Al₂W₅ in R-3m, rhombohedral was studied in r2SCAN, where its near-Fermi-level density of states (DOS, window half-width ≈ 0.2 eV) equals 0.705 states/eV per atom. Within HSE06, Ti₂VCu in P4₂/mmc, tetragonal is found to have a near-Fermi-level density of states (DOS, window half-width ≈ 0.2 eV) of 0.614 states/eV per atom. Within r2SCAN-L, BaSrF₂ in R-3m, rhombohedral (+3% biaxial strain in the (0001) plane) is found to have a near-Fermi-level density of states (DOS, window half-width ≈ 0.2 eV) of 0.247 states/eV per atom, an average band velocity magnitude at EF of 2.664 10⁵ m/s, an energy relative to the unstrained structure of 9.094 meV/atom and a direction-averaged in-plane stress σip (positive for tension) of 1.943 GPa. Within MS-B86bl, Mo2MnVPt4 in Cmmm (on the lattice of Ta2MnVPt4) (remark: doubtful) is found to have a near-Fermi-level density of states (DOS, window half-width ≈ 0.2 eV) of 0.691 states/eV per atom, a spin polarization near the Fermi level of -7.15 % and a highest spin moment of any atom of 3.544 μ_B. Within rev-vdW-DF2, La₂PdCuGe₂ in P-6m2, hexagonal (at 6 GPa) is found to have a near-Fermi-level density of states (DOS, window half-width ≈ 0.2 eV) of 0.720 states/eV per atom. Ca₄Pd₄ZnCd in C2/m, monoclinic was studied in MS0, where its near-Fermi-level density of states (DOS, window half-width ≈ 0.2 eV) equals 0.399 states/eV per atom. LaPdGa in C2/m was studied in LDA, where its near-Fermi-level density of states (DOS, window half-width ≈ 0.2 eV) equals 0.682 states/eV per atom. Within LDA, Si₅C₃ in R3m, rhombohedral (+1% uniaxial strain along [0001]) is found to have a near-Fermi-level density of states (DOS, window half-width ≈ 0.2 eV) of 0.171 states/eV per atom. Within MS0, CaYPt₂ in P4/mmm, tetragonal (+1.5% uniaxial strain along [001], other dimensions held) is found to have a near-Fermi-level density of states (DOS, window half-width ≈ 0.2 eV) of 0.433 states/eV per atom, an energy relative to the unstrained structure of 2.077 meV/atom and a longitudinal stress in uniaxial tension (+) or compression (−) of 1.815 GPa. AlAsSiO in P4/nmm, tetragonal was studied in PBEsol, where its near-Fermi-level density of states (DOS, window half-width ≈ 0.2 eV) equals 0.251 states/eV per atom. Sc₂TiO in P6₃/mmc, hexagonal was studied in PBEsol, where its near-Fermi-level density of states (DOS, window half-width ≈ 0.2 eV) equals 0.850 states/eV per atom, its modulus of rigidity (Hill average) equals 68.39 GPa, its Hill-averaged Young's modulus equals 170.8 GPa, its elastic stiffness c11 equals 215.7 GPa, its elastic stiffness c12 equals 71.03 GPa and its elastic stiffness c13 equals 53.35 GPa. Within PBEsol, TiCuAl₃ in I4mm, tetragonal (remark: doubtful: the average over energy may be far from the value at the Fermi level itself, and can even change the other way) is found to have a near-Fermi-level density of states (DOS, window half-width ≈ 0.2 eV) of 0.421 states/eV per atom. Within PBEsol, Au₂PtIn in I4/mmm, tetragonal is found to have a near-Fermi-level density of states (DOS, window half-width ≈ 0.2 eV) of 0.364 states/eV per atom, an average band velocity magnitude at EF of 9.157 10⁵ m/s, a modulus of rigidity (Hill average) of 26.06 GPa, a Hill-averaged Young's modulus of 74.28 GPa, an elastic stiffness c11 of 201.1 GPa and an elastic stiffness c12 of 178.5 GPa. FePdP in P4/nmm, tetragonal was studied in rev-vdW-DF2, where its near-Fermi-level density of states (DOS, window half-width ≈ 0.2 eV) equals 1.045 states/eV per atom, its spin polarization near the Fermi level equals -36.09 % and its highest spin moment of any atom equals 0.423 μ_B. Zr₆CuP₂ in P-62m, hexagonal was studied in MS2, where its near-Fermi-level density of states (DOS, window half-width ≈ 0.2 eV) equals 0.930 states/eV per atom. Within LDA, Pt₂Te₂SeS in Pm, monoclinic (remark: doubtful: it relaxed to a cell whose proportions differ from the given one's by over 8%) is found to have a near-Fermi-level density of states (DOS, window half-width ≈ 0.2 eV) of 0.345 states/eV per atom. SrCa3Li2 in P4mm was studied in PBEsol, where its near-Fermi-level density of states (DOS, window half-width ≈ 0.2 eV) equals 1.037 states/eV per atom, its modulus of rigidity (Hill average) equals 8.76 GPa, its Hill-averaged Young's modulus equals 22.24 GPa, its elastic stiffness c11 equals 26.91 GPa, its elastic stiffness c12 equals 7.33 GPa and its elastic stiffness c13 equals 13.82 GPa. Within WC+SOC, TaAl in Cmmm is found to have a near-Fermi-level density of states (DOS, window half-width ≈ 0.2 eV) of 0.345 states/eV per atom and an average band velocity magnitude at EF of 5.627 10⁵ m/s. ScPt₂Ga in P6₃/mmc, hexagonal was studied in optB88-vdW, where its near-Fermi-level density of states (DOS, window half-width ≈ 0.2 eV) equals 0.574 states/eV per atom. Within HSE06, Ti6O in P-31m (+2% uniaxial strain along [11-20], other dimensions held) is found to have a near-Fermi-level density of states (DOS, window half-width ≈ 0.2 eV) of 0.464 states/eV per atom, an energy relative to the unstrained structure of 4.807 meV/atom and a longitudinal stress in uniaxial tension (+) or compression (−) of 4.996 GPa. Within PBEsol, BaNiAs in P-6m2, hexagonal is found to have a near-Fermi-level density of states (DOS, window half-width ≈ 0.2 eV) of 0.952 states/eV per atom, an average band velocity magnitude at EF of 2.963 10⁵ m/s, a modulus of rigidity (Hill average) of 30.05 GPa, a Hill-averaged Young's modulus of 78.75 GPa, an elastic stiffness c11 of 118.3 GPa and an elastic stiffness c12 of 67.13 GPa. SnSi₃ in P-3m1, trigonal (on the lattice of GeSi3) was studied in vdW-DF-C09, where its near-Fermi-level density of states (DOS, window half-width ≈ 0.2 eV) equals 0.134 states/eV per atom. YCu₂Ge₂ in I4/mmm, tetragonal was studied in r2SCAN, where its near-Fermi-level density of states (DOS, window half-width ≈ 0.2 eV) equals 0.216 states/eV per atom, its ħω_p (directional average) equals 4.757 eV, its in-plane Drude plasma frequency equals 4.917 eV, its ħω_p,c equals 4.420 eV, its ρ0λ averaged over transport directions equals 17.52 10⁻¹⁶ Ω m² and its ab-plane ρ × λ equals 17.75 10⁻¹⁶ Ω m². Within PBEsol, Nb₃W₃AlSn in R3, rhombohedral is found to have a near-Fermi-level density of states (DOS, window half-width ≈ 0.2 eV) of 0.539 states/eV per atom, a modulus of rigidity (Hill average) of 102.8 GPa, a Hill-averaged Young's modulus of 266.5 GPa, an elastic stiffness c11 of 349.3 GPa, an elastic stiffness c12 of 142.4 GPa and an elastic stiffness c13 of 163.4 GPa.